compound	space group	method	mixing energy relative to Mg3Zn3S2Te4 and Mg3Zn3S2Se4 in the Cm structure [meV atom⁻¹]
Mg3Zn3S2TeSe3	Cm, #8	DFT-HSE06	1.118